formula; symmetry; system; functional; remark; result; lab value
K2Tl2OsO6; C2/m; -; r2SCAN shifted to the HSE06 gap; -; real refractive index (589 nm) 2.17; -
PbHgMnCl6; P-31c; -; r2SCAN+U+rVV10; -; "EFG asymmetry parameter η at the Mn site 0.01; magnitude of CQ(Mn) 0.197 MHz; highest-frequency Mn NQR line 0.059 MHz"; -
orthorhombic Cr-Ni-Rh compound Cr3Ni4Rh4; No. 71; -; DFT (r2SCAN); -; density of electronic states at εF 1.02 per eV per atom; -
AgIn2PSe2; I-4m2; -; r2SCAN+rVV10; -; "average on-site force constant of Ag 51 N/m; average on-site force constant of In 140 N/m; average on-site force constant of P 166 N/m; average on-site force constant of Se 119 N/m"; -
tetragonal strontium indium arsenide (Sr5In2As); No. 140; -; DFT (r2SCAN); -; ρλ along the worst axis 309 ×10⁻¹⁶ Ω m²; -
K2ZrGe2O7; C2/c; Zr on Ge's site, in the growth that favours it most; r2SCAN with HSE06 band edges; -; "E_f(q = +2, EF = E_VBM) 0.52 eV; E_f(q = +1, EF = E_VBM) -0.41 eV; E_f(q = 0, EF = E_VBM) 0.89 eV; E_f(q = -2, EF = E_VBM) 10.65 eV"; -
Ge2IrTe2Se2; C2/m; -; r2SCAN+rVV10; -; "electric field gradient (EFG) Vzz at iridium nuclei 8.88 ×10²¹ V/m²; EFG asymmetry parameter η at the Ir site 0.30"; -
MnFe3; I4/mmm; -; r2SCAN+SOC; -; "magnetic anisotropy constant K -0.11 MJ/m³; MAE -0.0088 meV per magnetic atom"; -
Ca2GaSbSe5; Cmc21; -; r2SCAN+rVV10; -; "square root of the a-axis mean-square displacement of Ca at 298 K 0.103 angstrom; root-mean-square displacement of calcium atoms along b at 298 K 0.141 angstrom; 298 K rms displacement ⟨u_c²⟩^(1/2) of calcium atoms 0.132 angstrom; square root of the a-axis mean-square displacement of Ga at 298 K 0.094 angstrom; root-mean-square displacement of gallium atoms along b at 298 K 0.108 angstrom; 298 K rms displacement ⟨u_c²⟩^(1/2) of gallium atoms 0.101 angstrom"; -
tetragonal zinc gallium aluminum telluride (ZnGaAlTe4); No. 82; -; r2SCAN+SOC; -; thermopower S (undoped, T = 600 K) -104 μV/K; -
In0.375Al0.5625Ga0.0625N/GaN on ZnO(10−10); -; -; HSE06+SOC; the electron barrier from the first layer into the second missed its lab check; conduction-band offset (second layer minus the first layer) 0.380 eV; -
tetragonal Ti-Fe-Pt compound TiFe2Pt; No. 123; -; DFT (r2SCAN); -; "electric field gradient (EFG) Vzz at platinum nuclei -8.27 ×10²¹ V/m²; EFG asymmetry parameter η at the Pt site 0.00"; -
Ti6InAl; P-6m2; -; DFT (r2SCAN); -; Curie–Weiss temperature -421 K; -
orthorhombic Gd-Au compound Gd2Au; No. 62; -; DFT (r2SCAN); -; "electric field gradient (EFG) Vzz at gold nuclei -15.0 ×10²¹ V/m²; EFG asymmetry parameter η at the Au site 0.48; magnitude of CQ(Au) 198 MHz; highest-frequency Au NQR line 103 MHz"; -
K7BaY2B15O30; R32; La on Ba's site, in the growth that favours it most; r2SCAN with HSE06 band edges; -; E_form (EF at midgap) -0.55 eV; -
diamond (C); -; (P_C + P_C) complex; hybrid DFT (HSE06); P_C–P_C(0) is lower with its parts further apart; binding energy ((P_C–P_C)^0 from P_C^0 + P_C^0, energy released on pairing) -0.01 eV; -
tetragonal barium hafnium titanium oxide (Ba2HfTiO6); No. 99; point defect Hf_Ba, at the allowed chemical potentials that minimize its formation energy; r2SCAN with HSE06 band edges; further charges may be stable; E_form (EF at midgap) -0.03 eV; -
tetradymite-type Sb2Te2Se; R-3m; -; revTPSS; -; enthalpy of formation -0.2 eV atom⁻¹; -
rhombohedral Ba-Ru-Pt-Ga compound Ba2RuPtGa6; No. 166; -; DFT (r2SCAN); -; electric field gradient (EFG) Vzz at ruthenium nuclei -0.83 ×10²¹ V/m²; -
monoclinic C12H30I4N2; No. 12; -; r2SCAN+rVV10 shifted to the HSE06 gap; -; Abbe number 2.8; -
tetragonal thorium iron silicide (ThFe2Si2); No. 139; -; r2SCAN+SOC; -; orbital moment per Fe atom (M ∥ c) 0.076 μ_B; -
tetragonal Mn-Fe-Ir compound MnFeIr6; No. 123; -; r2SCAN+SOC; -; "orbital moment per Fe atom (M ∥ c) 0.105 μ_B; Mn orbital magnetic moment (spin quantization axis along [110]) 0.074 μ_B; Fe orbital magnetic moment (spin quantization axis along [110]) 0.103 μ_B"; -
orthorhombic Fe-Ni-Pt compound Fe6NiPt; No. 65; -; r2SCAN+SOC; -; "orbital moment per Pt atom (M ∥ c) 0.114 μ_B; orbital moment μL of Pt for b-axis magnetisation 0.117 μ_B"; -
tetragonal Ir-Mn-Al compound Ir2MnAl; No. 123; -; DFT (r2SCAN); -; "electric field gradient (EFG) Vzz at iridium nuclei 7.18 ×10²¹ V/m²; EFG asymmetry parameter η at the Ir site 0.67; magnitude of CQ(Ir) 142 MHz; highest-frequency Ir NQR line 76.0 MHz"; -
Ba3O9Sc4; R-3m; Sm-for-Sc substitution, site 6c at 0 0 0.16, in the growth that favours it most; r2SCAN with HSE06 band edges; further charges may be stable; E_f(q = 0, EF = E_VBM) 0.48 eV; -
triclinic O12Rb2Si4U; No. 2; for T = 300 K; DFT (r2SCAN); -; "percent of heat-carrying phonon scattering due to four-phonon processes 13; wave-like tunneling share of κL in percent 48"; -
tetragonal Ni-Pt-Zn-Al compound NiPtZnAl; No. 99; -; DFT (r2SCAN); -; "electric field gradient (EFG) Vzz at platinum nuclei 8.84 ×10²¹ V/m²; EFG asymmetry parameter η at the Pt site 0.00"; -
triclinic cesium gold iodide (CsAuI6); No. 2; -; r2SCAN+rVV10; -; "magnitude of CQ(Au) 167 MHz; highest-frequency Au NQR line 88.4 MHz"; -
monoclinic V-Fe compound V10Fe; No. 12; -; r2SCAN+SOC; -; "orbital moment per Fe atom for M ∥ [1 0 0.23] 0.031 μ_B; orbital moment μL of Fe for b-axis magnetisation 0.030 μ_B"; -
hexagonal Y-Pd-Au compound Y3Pd2Au3; No. 189; Au-197 Moessbauer spectrometry; DFT (r2SCAN); -; "Au quadrupole splitting 3.23 mm/s; electric field gradient (EFG) Vzz at gold nuclei 30.2 ×10²¹ V/m²; EFG asymmetry parameter η at the Au site 0.19"; -
orthorhombic barium silver tin sulfide (BaAg2SnS4); No. 23; r2SCAN-optimized structure; G0W0 from HSE06; -; computed energy gap 2.0 eV; band gap = 1.88 eV (orthorhombic, single crystal)
Zr5Mn4Cu; P4/mmm; -; r2SCAN+SOC; -; "magnetic anisotropy constant K 0.32 MJ/m³; MAE 0.094 meV per magnetic atom"; -